First-principles data

With rev-vdW-DF2, we obtain for the band of the torsion of CH3 bonded to N (mixed with the skeletal bend at N bonded to two C and Si; one mode per cell) at the reacting site after the step Hf-O-H* + SiH(NMe2)3 → Hf-O-SiH(NMe2)2* + HNMe2 (earlier: HfCl4 binds at O-H and loses Cl as HCl, then H2O replaces the grafted group's Cl with OH, releasing HCl (three times)) on α-cristobalite SiO₂(101) surface with 4.9 single silanol groups per nm² (1.6 nm² cell) (remark: not checked against measurements; the product may have lower forms) an infrared intensity (per cell, field normal to the surface) of 2.1 km/mol.